Relaxed structures from a DFT study of an N vacancy near the interface of Si3N4 on the polar faces of GaN

They can include metastable forms and reference structures, such as a clean host or a free molecule. Learned potentials proposed many of the starting structures, and made any amorphous part.

A periodic cell (Ga75H21N145Si50, net moment 1 μB), relaxed in r2SCAN:
291
Lattice="11.4786 0 0 -0.4415 11.4701 0 -0.2932 -0.2245 23.9293" pbc="T T T"
H 7.35 10.262 0.02
N 10.237 1.263 0.436
N 0.049 6.679 0.515
N 9.169 4.4 0.669
N 1.762 0.367 0.817
N 7.039 1.946 0.784
N 6.139 4.969 0.767
N 2.209 8.815 0.825
N 10.567 9.632 0.781
N 4.341 11.071 0.784
N 3.895 2.678 0.865
N 3.037 5.681 0.891
N 8.319 7.348 0.92
N 5.276 8.04 0.893
N 7.467 10.39 1.012
Ga 8.78 2.497 1.239
Ga 11.05 4.795 1.232
Ga 0.539 1.661 1.347
Ga 10.148 7.83 1.341
Ga 9.283 10.98 1.321
Ga 6.571 0.253 1.431
Ga 5.744 3.15 1.406
Ga 4.747 6.218 1.419
Ga 1.798 6.992 1.353
Ga 0.879 10.136 1.385
Ga 3.425 0.867 1.469
Ga 2.619 3.981 1.54
Ga 7.863 5.556 1.457
Ga 3.947 9.317 1.488
Ga 7.016 8.599 1.553
N 11.032 4.782 3.212
N 0.397 1.707 3.331
N 8.832 2.482 3.255
N 1.727 7.068 3.339
N 10.133 7.824 3.301
N 9.256 10.919 3.296
N 6.567 0.178 3.389
N 3.51 0.923 3.415
N 5.693 3.238 3.367
N 7.906 5.533 3.374
N 4.839 6.294 3.382
N 3.939 9.344 3.407
N 0.847 10.098 3.357
N 2.616 3.974 3.462
N 7.027 8.595 3.457
Ga 9.266 4.252 3.927
Ga 1.72 0.42 3.993
Ga 10.125 1.218 3.981
Ga 7.052 1.976 3.954
Ga 3.951 2.699 4.047
Ga 0.831 3.48 3.983
Ga 6.134 5.009 4.017
Ga 3.053 5.793 3.992
Ga -0.023 6.556 3.962
Ga 8.379 7.318 4.008
Ga 2.151 8.837 4.017
Ga 10.562 9.622 3.971
Ga 7.487 10.41 3.999
Ga 5.257 8.063 4.053
Ga 4.383 11.132 4.055
N 10.121 1.207 5.946
N 7.037 1.972 5.925
N 0.832 3.492 5.942
N 9.251 4.262 5.894
N -0.043 6.556 5.923
N 8.367 7.33 5.948
N 10.555 9.63 5.929
N 1.716 0.439 5.962
N 3.934 2.722 5.989
N 6.141 5.016 5.957
N 3.048 5.791 5.951
N 5.252 8.078 5.986
N 2.155 8.857 5.964
N 7.481 10.399 5.951
N 4.372 11.141 5.997
Ga 7.916 5.535 6.545
Ga 6.589 0.194 6.596
Ga 3.474 0.945 6.625
Ga 0.405 1.716 6.618
Ga 8.794 2.483 6.569
Ga 5.705 3.228 6.594
Ga 2.6 4.006 6.593
Ga 11.005 4.772 6.578
Ga 4.811 6.284 6.599
Ga 1.729 7.067 6.582
Ga 10.131 7.855 6.582
Ga 7.029 8.61 6.57
Ga 3.919 9.353 6.609
Ga 0.833 10.133 6.618
Ga 9.242 10.896 6.603
N 8.78 2.49 8.525
N 5.689 3.227 8.543
N 11.012 4.781 8.531
N 7.902 5.554 8.486
N 4.808 6.278 8.544
N 1.733 7.077 8.525
N 10.13 7.892 8.535
N 7.016 8.618 8.514
N 3.911 9.346 8.547
N 6.568 0.186 8.557
N 3.466 0.956 8.578
N 0.409 1.718 8.591
N 2.596 4.008 8.552
N 0.836 10.138 8.588
N 9.234 10.9 8.564
Ga 9.225 4.292 9.121
Ga -0.036 6.591 9.133
Ga 8.355 7.344 9.109
Ga 5.253 8.073 9.136
Ga 10.105 1.219 9.189
Ga 7.015 1.97 9.185
Ga 3.917 2.742 9.214
Ga 0.851 3.506 9.236
Ga 6.151 5.009 9.152
Ga 3.03 5.791 9.193
Ga 2.151 8.848 9.217
Ga 7.463 10.388 9.184
Ga 4.338 11.131 9.174
Ga 1.725 0.433 9.281
Ga 10.564 9.668 9.275
N 9.212 4.337 11.045
N 8.357 7.374 11.025
N 10.076 1.24 11.13
N 6.156 4.982 11.104
N 3.017 5.798 11.14
N -0.047 6.631 11.053
N 5.257 8.042 11.072
N 4.29 11.089 11.11
N 7.007 1.958 11.154
N 3.909 2.754 11.17
N 0.84 3.524 11.234
N 2.157 8.828 11.175
N 7.441 10.391 11.153
N 1.73 0.425 11.263
N 10.566 9.739 11.309
Ga 6.488 0.153 11.715
Ga 8.788 2.563 11.695
Ga 10.973 4.865 11.651
Ga 7.885 5.621 11.71
Ga 4.81 6.247 11.702
Ga 10.102 7.894 11.726
Ga 7.01 8.583 11.697
Ga 3.943 9.278 11.746
Ga 0.364 1.709 11.849
Ga 5.681 3.216 11.774
Ga 1.687 7.047 11.814
Ga 3.503 0.961 11.861
Ga 2.615 4.049 11.921
Ga 9.138 10.997 11.862
Ga 0.939 10.101 12.005
H 3.771 1.122 13.443
H 0.217 1.525 13.387
N 6.103 -0.003 13.546
N 8.952 2.955 13.546
N 10.799 5.204 13.582
N 8.087 5.779 13.627
N 5.016 6.102 13.6
N 9.999 7.824 13.624
N 6.985 8.283 13.587
N 1.404 7.131 13.736
N 4.061 8.683 13.739
N 2.95 4.277 13.798
N 9.026 -0.002 13.931
N 5.578 3.138 13.866
H -0.011 4.541 14.005
N 1.567 9.82 13.955
H 6.549 3.387 14.093
Si 9.155 4.577 14.078
Si 8.402 7.424 14.145
H 4.268 9.621 14.118
Si 5.497 7.612 14.191
Si -0.216 6.842 14.262
Si 4.554 4.652 14.357
H 0.444 2.664 14.454
Si 2.384 8.342 14.478
H 9.324 10.971 14.481
Si 5.593 1.331 14.573
Si 6.96 11.179 14.617
Si 8.834 1.719 14.708
N 0.547 3.404 15.153
Si 0.892 10.603 15.248
N 7.254 1.379 15.275
Si 2.17 3.911 15.267
N 1.517 0.81 15.505
N 9.203 4.334 15.746
N 10.666 10.65 15.674
N 4.65 0.464 15.905
N 10.092 1.842 15.91
N 3.358 2.742 15.852
N 5.691 7.655 15.903
N 8.465 7.865 15.852
N 6.588 10.181 15.928
N -0.391 6.797 16.012
N 4.7 4.836 16.09
Si 10.611 3.465 16.176
N 2.802 8.051 16.167
Si -0.107 0.81 16.279
Si 3.012 1.181 16.287
H 9.039 5.124 16.355
N 1.947 5.264 16.393
Si 7.035 8.595 16.44
Si 9.801 7.592 16.894
Si 4.371 7.934 16.898
N 1.284 10.033 16.89
Si 5.267 10.872 16.919
Si 4.524 3.347 16.986
H 6.41 2.07 17.072
Si 3.438 5.4 17.205
Si 0.496 5.762 17.152
Si -0.367 10.203 17.295
N 4.246 9.583 17.53
N 11.071 4.216 17.616
Si 2.508 9.179 17.603
N 5.681 2.369 17.726
H 6.806 6.053 17.831
N 2.574 1.358 17.938
N 10.293 8.925 17.937
N -0.147 0.321 18.002
N 9.392 6.442 18.086
N 4.059 6.705 18.1
N 6.838 0.131 18.177
N 3.477 4.006 18.202
N 7.082 8.778 18.152
H 2.006 0.626 18.338
H 8.744 2.144 18.649
N 0.6 6.764 18.585
Si 7.92 6.001 18.791
Si 7.363 10.374 18.879
Si 2.658 2.735 18.952
N 9.644 2.215 19.118
Si 10.053 3.899 19.055
Si 5.893 1.285 19.159
N 8.344 4.435 19.336
N 2.098 8.877 19.337
Si 10.364 0.696 19.42
Si 10.561 6.526 19.372
N 8.97 10.688 19.502
Si 10.097 9.309 19.639
Si 6.493 8.139 19.717
Si 4.266 6.289 19.826
Si 1.598 7.292 19.938
N 4.954 -0.056 19.958
N 1.306 3.041 20.014
N 3.81 2.304 20.124
N 10.924 4.991 20.073
N 5.409 4.91 20.173
N 7.485 6.87 20.242
N 2.558 5.883 20.272
N 9.884 7.785 20.314
N 4.885 7.937 20.272
N 6.63 9.769 20.315
N 6.388 2.483 20.377
Si 7.096 4.052 20.432
N 2.114 0.354 20.562
Si 1.121 4.675 20.62
N -0.043 9.911 20.588
Si 1.701 10.091 20.593
Si 3.758 0.752 20.814
Si 4.882 3.375 20.768
Si 4.767 9.748 20.803
N 10.975 0.948 21.144
Si 1.103 1.637 21.125
H -0.406 10.721 21.108
N 0.694 7.402 21.547
Si 8.679 7.384 21.467
H 0.158 8.269 21.504
N 3.125 9.891 21.68
Si 7.245 10.107 21.917
N 8.359 0.288 22.176
N 7.333 4.329 22.168
N 0.766 4.874 22.313
N 8.187 8.756 22.319
N 4.49 3.645 22.425
N 9.53 6.043 22.358
N 5.518 10.161 22.399
H 7.562 0.829 22.537
N 4.045 0.953 22.493
Si 9.799 1.273 22.49
N 10.059 3.046 22.475
H 5.454 6.128 22.585
Si -0.174 6.279 22.636
N 1.593 2.358 22.651
Si 8.935 4.41 22.829
Si 5.766 4.731 22.948
Si 4.042 10.835 22.963
Si 3.403 2.421 23.081
Si 0.268 3.468 23.123
H 1.966 8.601 23.731
H 10.209 9.394 23.689
H 7.972 7.271 23.839
H 5.021 7.87 23.803

A periodic cell (Ga75H21N145Si50, charge +1), relaxed in r2SCAN:
291
Lattice="11.4786 0 0 -0.4415 11.4701 0 -0.2932 -0.2245 23.9293" pbc="T T T"
H 7.26 10.282 0.013
N 10.181 1.233 0.423
N 0.056 6.624 0.532
N 9.21 4.397 0.672
N 1.729 0.401 0.806
N 7.017 1.955 0.775
N 6.155 4.98 0.764
N 3.09 5.788 0.819
N 2.198 8.844 0.81
N 10.559 9.618 0.768
N 4.318 11.094 0.783
N 3.851 2.708 0.852
N 8.322 7.351 0.917
N 5.287 8.084 0.879
N 7.431 10.398 1
Ga 8.754 2.502 1.243
Ga 11.061 4.783 1.303
Ga 10.152 7.814 1.344
Ga 9.24 10.938 1.309
Ga 6.548 0.267 1.44
Ga 0.386 1.52 1.36
Ga 5.743 3.168 1.405
Ga 4.8 6.278 1.408
Ga 1.799 7.026 1.353
Ga 0.865 10.143 1.373
Ga 3.401 0.887 1.465
Ga 2.788 4.138 1.533
Ga 7.882 5.558 1.456
Ga 3.941 9.338 1.486
Ga 7.022 8.608 1.554
N 8.819 2.493 3.25
N 11.021 4.794 3.247
N 0.384 1.733 3.292
N 1.723 7.08 3.33
N 10.131 7.83 3.299
N 0.837 10.113 3.341
N 9.246 10.926 3.282
N 6.555 0.191 3.39
N 3.495 0.939 3.402
N 5.678 3.253 3.359
N 2.601 3.998 3.409
N 7.904 5.54 3.37
N 4.837 6.31 3.371
N 3.932 9.356 3.402
N 7.026 8.604 3.454
Ga 9.25 4.258 3.946
Ga 1.712 0.431 3.992
Ga 10.104 1.226 3.981
Ga 7.037 1.987 3.961
Ga 3.94 2.712 4.042
Ga 0.824 3.499 3.985
Ga 6.131 5.023 4.017
Ga 3.052 5.822 4.005
Ga -0.026 6.575 3.979
Ga 8.375 7.327 4.014
Ga 2.145 8.854 4.016
Ga 10.554 9.63 3.97
Ga 7.476 10.419 4.004
Ga 5.254 8.079 4.056
Ga 4.371 11.145 4.056
N 1.705 0.45 5.949
N 10.117 1.216 5.934
N 7.029 1.981 5.922
N 0.833 3.498 5.928
N 9.245 4.268 5.899
N 3.043 5.798 5.946
N -0.044 6.565 5.927
N 8.363 7.337 5.947
N 10.549 9.638 5.922
N 7.474 10.408 5.949
N 3.923 2.736 5.974
N 6.136 5.026 5.951
N 5.246 8.088 5.983
N 2.148 8.867 5.958
N 4.363 11.152 5.992
Ga 6.581 0.202 6.6
Ga 3.466 0.956 6.624
Ga 0.399 1.724 6.622
Ga 8.787 2.489 6.575
Ga 5.698 3.239 6.595
Ga 2.596 4.015 6.602
Ga 11.002 4.779 6.581
Ga 7.91 5.543 6.553
Ga 4.809 6.294 6.604
Ga 1.726 7.078 6.59
Ga 10.126 7.864 6.589
Ga 7.025 8.618 6.576
Ga 3.913 9.363 6.612
Ga 0.826 10.141 6.619
Ga 9.236 10.902 6.605
N 8.777 2.492 8.524
N 5.683 3.232 8.539
N 11.01 4.784 8.528
N 7.898 5.558 8.487
N 4.805 6.283 8.543
N 1.731 7.083 8.526
N 10.127 7.897 8.536
N 7.013 8.622 8.514
N 3.907 9.351 8.545
N 6.564 0.19 8.555
N 3.46 0.962 8.571
N 0.405 1.723 8.586
N 2.592 4.013 8.551
N 0.833 10.144 8.583
N 9.231 10.905 8.56
Ga 9.223 4.295 9.124
Ga -0.039 6.594 9.137
Ga 8.352 7.348 9.115
Ga 5.25 8.078 9.142
Ga 10.101 1.223 9.193
Ga 7.011 1.975 9.188
Ga 3.913 2.746 9.218
Ga 0.848 3.509 9.242
Ga 6.147 5.013 9.157
Ga 3.028 5.796 9.199
Ga 2.149 8.854 9.222
Ga 7.459 10.393 9.187
Ga 4.334 11.136 9.177
Ga 1.722 0.437 9.283
Ga 10.561 9.673 9.28
N 9.211 4.337 11.045
N 8.356 7.375 11.028
N 10.075 1.24 11.13
N 6.154 4.982 11.105
N 3.016 5.798 11.142
N -0.048 6.631 11.053
N 5.256 8.043 11.074
N 4.288 11.091 11.109
N 7.006 1.959 11.153
N 3.908 2.754 11.169
N 0.839 3.524 11.234
N 2.156 8.829 11.175
N 7.44 10.392 11.153
N 1.728 0.425 11.259
N 10.565 9.739 11.309
Ga 6.486 0.154 11.716
Ga 8.786 2.563 11.698
Ga 10.972 4.865 11.654
Ga 7.884 5.621 11.713
Ga 4.809 6.248 11.706
Ga 10.102 7.895 11.73
Ga 7.009 8.584 11.701
Ga 5.68 3.215 11.777
Ga 1.686 7.047 11.817
Ga 3.942 9.279 11.75
Ga 3.499 0.961 11.864
Ga 0.363 1.708 11.851
Ga 2.614 4.049 11.925
Ga 9.137 10.998 11.866
Ga 0.939 10.101 12.007
H 3.758 1.116 13.443
H 0.222 1.518 13.388
N 6.105 -0.006 13.547
N 8.953 2.95 13.549
N 10.801 5.199 13.584
N 8.089 5.775 13.628
N 5.018 6.097 13.602
N 10.003 7.82 13.627
N 6.988 8.28 13.591
N 1.408 7.125 13.738
N 4.064 8.678 13.741
N 2.954 4.271 13.801
N 9.029 -0.008 13.93
N 5.582 3.132 13.868
H -0.008 4.535 14.005
N 1.571 9.815 13.956
H 6.553 3.381 14.092
Si 9.156 4.572 14.08
Si 8.406 7.418 14.146
H 4.27 9.616 14.121
Si 5.5 7.607 14.194
Si -0.213 6.837 14.263
Si 4.559 4.646 14.36
H 0.447 2.659 14.456
Si 2.388 8.336 14.479
H 9.327 10.964 14.48
Si 5.602 1.326 14.577
Si 6.963 11.17 14.617
Si 8.838 1.712 14.71
N 0.552 3.398 15.157
Si 0.897 10.597 15.249
N 7.259 1.37 15.28
Si 2.175 3.903 15.269
N 1.522 0.805 15.51
N 9.207 4.329 15.749
N 10.671 10.643 15.674
N 4.655 0.457 15.908
N 10.095 1.835 15.912
N 3.364 2.736 15.858
N 5.694 7.645 15.907
N 8.47 7.857 15.855
N 6.591 10.172 15.929
N -0.385 6.788 16.015
N 4.707 4.829 16.094
Si 10.614 3.458 16.178
N 2.806 8.042 16.171
Si -0.103 0.803 16.277
Si 3.018 1.174 16.289
H 9.043 5.119 16.357
N 1.953 5.254 16.398
Si 7.039 8.585 16.44
Si 9.806 7.583 16.895
Si 4.375 7.925 16.902
N 1.289 10.027 16.894
Si 5.27 10.861 16.916
Si 4.532 3.339 16.989
H 6.414 2.058 17.071
Si 3.444 5.391 17.207
Si 0.502 5.753 17.153
Si -0.363 10.194 17.294
N 4.25 9.575 17.537
N 11.076 4.207 17.621
Si 2.512 9.17 17.602
N 5.69 2.36 17.73
H 6.807 6.044 17.84
N 2.586 1.349 17.942
N 10.301 8.915 17.94
N -0.144 0.313 18.003
N 9.397 6.434 18.09
N 4.059 6.697 18.108
N 6.849 0.119 18.177
N 3.488 4 18.209
N 7.086 8.765 18.155
H 2.018 0.615 18.339
H 8.751 2.139 18.64
N 0.606 6.749 18.592
Si 7.926 5.993 18.794
Si 2.661 2.729 18.95
Si 7.369 10.359 18.878
N 9.642 2.205 19.128
Si 10.061 3.888 19.055
Si 5.914 1.272 19.154
N 8.352 4.427 19.341
N 2.104 8.861 19.342
Si 10.362 0.682 19.409
Si 10.566 6.514 19.373
N 8.975 10.673 19.507
Si 10.107 9.297 19.64
Si 6.495 8.126 19.717
Si 4.27 6.28 19.829
Si 1.604 7.276 19.94
N 4.966 -0.058 19.963
N 1.298 3.027 20.008
N 3.792 2.309 20.148
N 10.927 4.98 20.086
N 5.421 4.905 20.182
N 7.493 6.863 20.249
N 2.559 5.864 20.285
N 9.897 7.773 20.32
N 4.889 7.926 20.28
N 6.632 9.757 20.316
N 6.39 2.475 20.378
Si 7.105 4.04 20.43
N 2.124 0.336 20.553
Si 1.123 4.66 20.623
N -0.035 9.894 20.599
Si 1.709 10.074 20.592
Si 3.764 0.748 20.809
Si 4.888 3.37 20.764
Si 4.774 9.74 20.803
N 10.977 0.938 21.142
Si 1.109 1.613 21.099
H -0.4 10.699 21.121
Si 8.686 7.382 21.465
H 0.161 8.246 21.517
N 0.703 7.383 21.565
N 3.132 9.884 21.685
Si 7.252 10.098 21.912
N 8.354 0.291 22.154
N 7.353 4.311 22.172
N 0.764 4.844 22.339
N 8.2 8.754 22.325
N 4.506 3.645 22.428
N 9.54 6.039 22.368
N 5.526 10.156 22.407
H 7.553 0.833 22.502
N 4.054 0.949 22.493
Si 9.794 1.258 22.466
N 10.093 3.037 22.502
N 1.615 2.324 22.631
H 5.483 6.132 22.579
Si -0.168 6.259 22.639
Si 8.952 4.412 22.827
Si 5.784 4.732 22.939
Si 4.047 10.833 22.958
Si 3.414 2.42 23.056
Si 0.306 3.401 23.09
H 1.964 8.621 23.717
H 10.188 9.374 23.676
H 7.975 7.282 23.835
H 5.034 7.916 23.788

A periodic cell (Ga75H21N145Si50, charge +2, net moment 1 μB), relaxed in r2SCAN:
291
Lattice="11.4786 0 0 -0.4415 11.4701 0 -0.2932 -0.2245 23.9293" pbc="T T T"
H 7.251 10.273 0.018
N 10.171 1.233 0.426
N 0.046 6.625 0.537
N 9.198 4.397 0.677
N 1.719 0.399 0.808
N 7.006 1.954 0.777
N 6.143 4.979 0.771
N 3.079 5.786 0.823
N 2.188 8.842 0.817
N 10.549 9.617 0.774
N 4.305 11.095 0.787
N 3.841 2.708 0.858
N 8.311 7.35 0.924
N 5.276 8.083 0.885
N 7.419 10.395 1.006
Ga 8.742 2.501 1.249
Ga 11.048 4.784 1.309
Ga 9.228 10.935 1.315
Ga 6.538 0.266 1.445
Ga 0.374 1.513 1.367
Ga 5.734 3.166 1.413
Ga 4.787 6.279 1.416
Ga 1.789 7.025 1.361
Ga 10.14 7.814 1.351
Ga 0.855 10.142 1.378
Ga 3.389 0.886 1.473
Ga 2.782 4.138 1.543
Ga 7.87 5.557 1.464
Ga 3.93 9.337 1.492
Ga 7.01 8.606 1.562
N 0.373 1.73 3.297
N 8.807 2.49 3.255
N 11.01 4.791 3.252
N 1.712 7.076 3.337
N 10.12 7.827 3.305
N 0.827 10.111 3.347
N 9.235 10.923 3.287
N 6.544 0.188 3.396
N 3.483 0.936 3.41
N 5.667 3.25 3.366
N 2.59 3.995 3.418
N 7.892 5.537 3.377
N 4.825 6.307 3.379
N 3.92 9.353 3.408
N 7.014 8.601 3.462
Ga 1.701 0.427 3.996
Ga 10.092 1.223 3.984
Ga 7.026 1.983 3.965
Ga 3.929 2.708 4.048
Ga 0.813 3.495 3.988
Ga 9.238 4.254 3.95
Ga 6.119 5.02 4.023
Ga 3.04 5.819 4.011
Ga -0.037 6.572 3.983
Ga 8.364 7.323 4.018
Ga 2.134 8.851 4.021
Ga 10.543 9.627 3.973
Ga 7.465 10.416 4.007
Ga 5.242 8.076 4.061
Ga 4.36 11.142 4.06
N 10.106 1.211 5.939
N 7.017 1.977 5.929
N 0.821 3.493 5.935
N 9.234 4.263 5.906
N -0.056 6.56 5.934
N 10.538 9.633 5.928
N 1.694 0.445 5.955
N 3.912 2.73 5.984
N 6.124 5.021 5.96
N 3.032 5.792 5.955
N 8.352 7.332 5.954
N 5.234 8.082 5.991
N 2.136 8.861 5.965
N 7.463 10.403 5.954
N 4.351 11.147 5.999
Ga 6.569 0.197 6.6
Ga 3.454 0.949 6.626
Ga 0.387 1.718 6.622
Ga 8.776 2.484 6.576
Ga 5.687 3.234 6.598
Ga 2.584 4.009 6.604
Ga 10.99 4.774 6.582
Ga 7.899 5.538 6.555
Ga 4.797 6.289 6.608
Ga 1.714 7.073 6.593
Ga 10.114 7.859 6.589
Ga 7.013 8.613 6.576
Ga 3.901 9.357 6.613
Ga 0.814 10.135 6.62
Ga 9.225 10.897 6.604
N 8.766 2.486 8.529
N 5.672 3.226 8.548
N 10.998 4.778 8.534
N 7.886 5.551 8.493
N 1.721 7.074 8.535
N 10.116 7.89 8.54
N 7.001 8.615 8.518
N 6.552 0.183 8.56
N 3.449 0.954 8.578
N 0.394 1.716 8.592
N 2.581 4.005 8.562
N 4.791 6.275 8.553
N 3.895 9.344 8.551
N 0.822 10.137 8.588
N 9.22 10.899 8.563
Ga 9.21 4.288 9.123
Ga -0.052 6.588 9.136
Ga 8.34 7.342 9.113
Ga 5.239 8.072 9.14
Ga 10.09 1.216 9.192
Ga 7.002 1.966 9.184
Ga 3.903 2.735 9.211
Ga 0.832 3.502 9.237
Ga 6.136 5.007 9.155
Ga 3.016 5.788 9.199
Ga 2.136 8.847 9.219
Ga 7.449 10.385 9.183
Ga 4.324 11.128 9.174
Ga 1.709 0.43 9.282
Ga 10.549 9.666 9.275
N 9.199 4.33 11.048
N 8.344 7.368 11.031
N 10.066 1.234 11.134
N 6.143 4.977 11.114
N -0.06 6.625 11.057
N 5.243 8.034 11.079
N 4.279 11.081 11.112
N 6.996 1.95 11.156
N 3.9 2.741 11.179
N 0.828 3.518 11.243
N 3.006 5.784 11.163
N 2.144 8.819 11.18
N 7.431 10.383 11.152
N 1.716 0.417 11.268
N 10.553 9.731 11.309
Ga 6.48 0.142 11.709
Ga 8.777 2.556 11.697
Ga 10.955 4.86 11.651
Ga 7.877 5.616 11.71
Ga 4.803 6.243 11.702
Ga 10.088 7.889 11.727
Ga 6.998 8.578 11.697
Ga 3.929 9.271 11.745
Ga 5.677 3.208 11.761
Ga 1.669 7.043 11.813
Ga 3.49 0.941 11.863
Ga 0.348 1.699 11.855
Ga 2.607 4.025 11.883
Ga 9.129 10.989 11.859
Ga 0.921 10.091 11.999
H 3.76 1.112 13.444
H 0.209 1.541 13.398
N 6.109 -0.019 13.545
N 8.93 2.947 13.552
N 10.773 5.197 13.585
N 8.061 5.773 13.634
N 4.988 6.096 13.615
N 9.988 7.814 13.628
N 6.971 8.277 13.592
N 4.046 8.671 13.746
N 2.983 4.24 13.845
N 1.408 7.087 13.75
N 9.03 -0.015 13.931
N 5.586 3.126 13.891
H -0.041 4.53 14.001
N 1.544 9.785 13.96
H 6.569 3.361 14.083
Si 9.131 4.568 14.084
H 4.249 9.611 14.121
Si 8.39 7.417 14.151
Si 5.484 7.618 14.202
Si -0.234 6.828 14.268
Si 4.621 4.641 14.397
H 0.445 2.68 14.459
Si 2.377 8.322 14.489
H 9.331 10.958 14.478
Si 5.626 1.311 14.568
Si 6.968 11.154 14.615
Si 8.837 1.703 14.706
N 0.53 3.421 15.162
Si 0.883 10.588 15.249
N 7.261 1.357 15.282
Si 2.122 3.954 15.328
N 1.518 0.802 15.493
N 10.661 10.647 15.678
N 9.182 4.332 15.755
N 4.648 0.491 15.894
N 10.093 1.841 15.909
N 3.311 2.787 15.872
N 5.681 7.645 15.912
N 8.457 7.859 15.858
N 6.578 10.17 15.931
N -0.4 6.793 16.019
N 4.726 4.835 16.118
Si 10.587 3.468 16.189
N 2.796 8.039 16.18
Si -0.112 0.805 16.276
Si 3.012 1.174 16.26
H 9.016 5.126 16.36
N 1.946 5.291 16.42
Si 7.028 8.584 16.45
Si 9.791 7.59 16.903
Si 4.368 7.94 16.91
N 1.279 10.032 16.894
Si 5.267 10.875 16.92
Si 4.549 3.357 17.012
H 6.418 2.064 17.077
Si 3.445 5.414 17.226
Si 0.476 5.773 17.172
Si -0.372 10.199 17.3
N 4.234 9.594 17.524
N 11.067 4.217 17.624
Si 2.499 9.177 17.61
N 5.685 2.358 17.73
H 6.801 6.047 17.843
N 2.58 1.37 17.915
N 10.289 8.922 17.943
N -0.141 0.323 18.003
N 9.389 6.44 18.098
N 4.063 6.711 18.119
N 6.837 0.126 18.178
N 3.474 3.999 18.197
N 7.072 8.769 18.161
H 1.943 0.662 18.261
N 0.591 6.763 18.601
H 8.735 2.146 18.66
Si 7.916 5.998 18.802
Si 7.36 10.365 18.883
Si 2.653 2.728 18.958
N 9.639 2.213 19.122
Si 10.051 3.896 19.064
Si 5.901 1.272 19.17
N 8.345 4.432 19.346
N 2.098 8.866 19.343
Si 10.356 0.69 19.415
Si 10.553 6.523 19.387
N 8.967 10.683 19.502
Si 10.095 9.304 19.645
Si 6.489 8.133 19.729
Si 4.268 6.291 19.849
Si 1.594 7.284 19.95
N 4.958 -0.058 19.964
N 1.298 3.033 20.011
N 3.807 2.304 20.126
N 10.922 4.985 20.09
N 5.408 4.904 20.175
N 2.552 5.868 20.279
N 7.483 6.866 20.255
N 9.883 7.783 20.328
N 4.882 7.934 20.29
N 6.626 9.765 20.322
N 6.388 2.479 20.38
Si 7.101 4.044 20.44
N 2.116 0.348 20.537
Si 1.115 4.665 20.632
N -0.042 9.901 20.596
Si 1.7 10.084 20.59
Si 3.756 0.746 20.811
Si 4.884 3.37 20.772
Si 4.765 9.745 20.813
N 10.968 0.943 21.143
Si 1.1 1.617 21.105
H -0.408 10.704 21.123
Si 8.675 7.386 21.477
H 0.154 8.251 21.522
N 0.694 7.385 21.565
N 3.12 9.896 21.683
Si 7.241 10.106 21.921
N 8.343 0.297 22.157
N 7.341 4.316 22.177
N 0.757 4.847 22.343
N 8.187 8.759 22.33
N 4.493 3.646 22.429
N 9.531 6.042 22.371
N 5.513 10.162 22.411
H 7.546 0.836 22.516
N 4.042 0.955 22.491
Si 9.784 1.262 22.476
N 10.084 3.041 22.505
N 1.607 2.328 22.632
H 5.467 6.13 22.581
Si -0.177 6.262 22.648
Si 8.942 4.414 22.835
Si 5.771 4.733 22.95
Si 4.035 10.839 22.966
Si 3.403 2.422 23.065
Si 0.297 3.404 23.1
H 1.953 8.618 23.723
H 10.178 9.374 23.682
H 7.961 7.28 23.843
H 5.023 7.914 23.795
